Computed values

At the DD-PBE0 on HSE06 geometries level, the (B_C–O_i) defect complex in 4H-silicon carbide (4H polytype, charge +2, spin 1/2, on the quasi-cubic site of C, about Cs symmetry, nucleus: C with 4 Si at 1.86 to 1.91 Å, 3.13 Å from the atom with the most spin, mean of 2 alike) shows an isotropic ¹³C hyperfine coupling a of 4.66 MHz, an axial ¹³C hyperfine coupling b (A∥ = a + 2b) of 4.05 MHz and a net spin on the atom (in its Voronoi cell) of 0.035 electrons.